| Crystal | Symmetry | Case | Method | Remark | Result |
|---|---|---|---|---|---|
| Si/Si<sub>0.75</sub>Ge<sub>0.25</sub>(001) pseudomorphic heterostructure | - | Si atom (bonded to 4 Si at 2.36 to 2.37 Å; 4.1 Å from the defect's centre; 0.7 Å into the Si from the interface) at interstitial H (charge +1; 1.3 Å into the Si from the interface) in a stack | HSE06 ΔSCF | atoms' shifts narrowly missed their lab check; one small model of the interface; the frozen core made Si's shifts 12% too large in test molecules | change in the same atom's Si 2p binding energy on introducing the defect 0.30 eV |
| cubic Sc<sub>2</sub>O<sub>3</sub> | #206 | substitutional iridium on the scandium site, 8a site, CN = 6 (O), d<sub>avg</sub> = 2.12 Å | HSE06 | - | zero-phonon transition energy for electron capture by the q = +1 defect 3.29 eV; lattice relaxation energy for electron capture by the +1 charge state 0.94 eV; average phonon energy for electron capture in charge state +1 79 meV; HR factor S, lower limit (e⁻ capture, charge state +1) 11.9; classical CC-diagram barrier to nonradiative electron trapping by a defect of charge +1 1.47 eV; emission maximum assuming radiative electron capture by a center of charge +1 2.35 eV |